r2SCAN with HSE06 band edges run on SrCaSi (Pnma), La on the Ca site (La_Ca), under the most favorable growth conditions for the defect (remark: further charges may be stable) finished: formation energy with the Fermi level at midgap = -0.11 eV
r2SCAN+rVV10 run on Al2SnTe (I-42d), (0 0 1) surface plane, terminated by half a layer of Al over SnTe, from the bulk band edges finished: valence band maximum below the vacuum level = 5.36 eV
r2SCAN meta-GGA run on WRu6Al5 (Cmmm), (0 0 1) surface plane, terminated by half a layer of Al over 3 Ru finished: surface energy = 2.95 J m⁻²
r2SCAN meta-GGA run on triclinic silver dimolybdate, (1 -1 1) surface plane, terminated by O over Ag finished: mean in-plane tensile surface stress = 0.2 N/m
r2SCAN with HSE06 band edges run on Al8SbAs7 (F-43m), As on Al's site, site 16e at 0.13 0.13 0.13 finished: 0–0 transition energy for hole capture starting from charge state 0 = 0.88 eV, dFC (hole capture, initial charge state 0) = 0.15 eV, average phonon energy ⟨ħω⟩ for hole trapping at a defect of charge 0 = 33 meV, Huang–Rhys factor (lower bound) for hole capture in the 0 charge state = 4.6, classical barrier height Eb for nonradiative h⁺ capture at q = 0 = 0.87 eV, emission maximum assuming radiative hole capture by a center of charge 0 = 0.73 eV
r2SCAN with HSE06 band edges run on Ba2ZrTiO6 (Fm-3m), Zr on Ba's site (remark: further charges may be stable) finished: emission FWHM at 300 K for hole capture in charge state +1 = 0.62 eV
r2SCAN+rVV10 run on MgAl2Se4 (R-3m) finished: E_exfol = 14.4 meV Å⁻², E_exfol/atom = 27 meV per atom, IE (monolayer) = 5.19 eV, monolayer electron affinity χ = 3.27 eV, monolayer thickness excluding van der Waals radii = 9.55 Å
HSE06 hybrid DFT run on monoclinic aluminium niobate, (0 1 0) surface plane, terminated by AlNbO4 over AlNbO4, from the bulk band edges finished: conduction band minimum below the vacuum level = 2.95 eV
HSE06 hybrid DFT run on Sr3Si0.5Ge0.5O (Pnma), disordered solid solution finished: theoretical Eg^SOC = 0.67 eV, theoretical bowing parameter b of the energy gap = 0.06 eV
r2SCAN with HSE06 band edges run on Ta2O3(TeO3)2 (P21/c), Cl on the O site (Cl_O), Wyck. 4e, frac. coords [0.28, 0.07, 0.91] (remark: further charges may be stable) finished: (1-/1+) thermodynamic transition level above the valence band edge = 3.77 eV, (1-/1+) thermodynamic transition level below the conduction band edge = 0.90 eV
r2SCAN with HSE06 band edges run on Cu2HfSe3 (C2/m), Br on the Se site (Br_Se), 4i site at (0.42, 0, 0.65), under the growth conditions most favorable for the defect finished: formation energy at the VBM for charge state +1 = 0.18 eV, formation energy at the VBM for charge state 0 = 1.39 eV
r2SCAN on a learned potential's paths run on Al2(CN2)3 (R-3c), Al diffusion via vacancies, ion charge: 3, path: the easiest that leads in all three directions finished: migration barrier Em for 3D percolation = 5.28 eV